First-principles data

1. CoFe₁₄V (Cmmm): DFT (r2SCAN) magnitude of e²qQ/h at the Co site 16.7 MHz, highest-frequency Co NQR line 3.54 MHz
2. Ce₂K₂S₅ (Cmce): r²SCAN+rVV10 Pugh ratio (K/G) 2.07, longitudinal wave speed cL 4.47 km s⁻¹, shear wave velocity 2.43 km s⁻¹, Debye-averaged speed of sound 2.71 km s⁻¹, Debye temp. 276 K, glass limit of κ_lat 0.61 W m⁻¹ K⁻¹
3. BaCu(SeO3)2 (C2/c): DFT (r2SCAN) magnitude of e²qQ/h at the Cu site 30.1 MHz, highest-frequency Cu NQR line 15.2 MHz, principal component of the electric field gradient at the selenium site -34.4 ×10²¹ V/m², asymmetry parameter of the electric field gradient at Se 0.11
4. Hf6In5Sb (Cmmm): DFT (r2SCAN) volume 21 A^3/atom
5. Sn₃MgLa₅ (P6₃/mcm): DFT (r2SCAN) calculated band gap Eg 0.0 eV
6. RuAu₂F₈ (P1̄): r²SCAN+rVV10 elastic constant C44 15.5 GPa, elastic constant C55 9.9 GPa, elastic constant C66 8.3 GPa, elastic constant C14 9.6 GPa, elastic constant C15 -3.0 GPa, elastic constant C16 -1.5 GPa
7. Al₄PtIrSr₂ (Amm2): DFT (r2SCAN) λ at the reflectance dip 400 nm, dip reflectance 34 %
8. Ra₄PoI₅ (Immm): r²SCAN+rVV10 reflectance (λ = 450 nm) 11 %, reflectance (λ = 550 nm) 9 %, reflectance (λ = 633 nm) 7 %, reflectance (λ = 650 nm) 7 %